First-principles data

Hf₃Ni₂Zn₃ (P6̄2m)
functional: r2SCAN
colour CIELAB (L*): 78
colour CIELAB (a*): 2
colour CIELAB (b*): 2
colour CIELAB (C*): 3

Ag₂Te₂S₅ (Ima2)
functional: r2SCAN+rVV10
calculated least direct gap: 0.69 eV
calculated band gap with spin-orbit coupling: 0.51 eV

Sc6NiBi2 (P-62m)
functional: r2SCAN
site moments (Ni): 0.29 μB
site moments (Bi): -0.03 μB

FeB-type NdPt
functional: r2SCAN
bulk modulus: 101 GPa